Formula & Symmetry & Case & Method & Result \\
\hline
beta-KrF2 & P4_2/mnm, no. 136 & at 1.5 GPa & HSE06+BSE & binding energy of the first direct exciton 4.001 eV; optical gap (lowest bright exciton) 4.283 eV \\
BaTaNbO6 & Cm, no. 8 & - & HSE06+BSE & binding energy of the first direct exciton 1.130 eV; optical gap (lowest bright exciton) 4.411 eV; refractive index n at 589 nm with electron-hole interaction 2.073 \\
YGe2TaO8 & I-4 & - & HSE06+BSE & binding energy of the first direct exciton 0.786 eV; optical gap (lowest bright exciton) 4.416 eV; refractive index n at 589 nm with electron-hole interaction 2.198 \\
Cd2P2O7 & C2/m, no. 12 & on the lattice of Co2P2O7 & G0W0+BSE & binding energy of the first direct exciton 0.922 eV; refractive index n at 589 nm with electron-hole interaction 1.733 \\
Ca2ScNbO6 & Fm-3m & - & HSE06+BSE & binding energy of the first direct exciton 0.485 eV; refractive index n at 589 nm with electron-hole interaction 2.275 \\
YAlWO6 & P312 & - & HSE06+BSE & binding energy of the first direct exciton 0.998 eV; optical gap (lowest bright exciton) 3.795 eV; refractive index n at 589 nm with electron-hole interaction 2.214 \\
RbCsMgBrCl3 & I4mm & +2% biaxial strain in the (001) plane & HSE06+BSE & binding energy of the first direct exciton 0.931 eV; optical gap (lowest bright exciton) 4.850 eV; refractive index n at 589 nm with electron-hole interaction 1.805 \\
Na2TiO3 & C2/c, no. 15 & - & HSE06+BSE & binding energy of the first direct exciton 2.082 eV; optical gap (lowest bright exciton) 3.595 eV; refractive index n at 589 nm with electron-hole interaction 1.876 \\